Simulation summary

Calculations on the Mg_{Al}-Hf_{Al} associate in theta-Al2O3 (charge +1, spin 1/2, on the Al site with 6 O at a mean 1.93 Å and the Al site with 6 O at a mean 1.93 Å, about C1 symmetry, nucleus: Al with 4 O at 1.73 to 1.83 Å, 1.83 Å from the atom with the most spin) with r2SCAN on HSE06 geometries (remark: HSE06, which gave the structure, may spread the hole too far; the isotropic part lacks core polarization) yield an a_iso(²⁷Al) of -18.8 MHz and a ²⁷Al dipolar hyperfine coupling b (A∥ = a_iso + 2b) of 0.74 MHz.

With PBEsol on HSE06 geometries, we obtain for the point defect Pd_{Al} in wurtzite AlN in P6_3mc, no. 186 (charge -2, spin 1/2, about Cs symmetry, nucleus: Al with 4 N at 1.89 Å, 5.04 Å from the atom with the most spin) (remark: the isotropic part lacks core polarization) an a_iso(²⁷Al) of 13.1 MHz and a ²⁷Al dipolar hyperfine coupling b (A∥ = a_iso + 2b) of 1.17 MHz.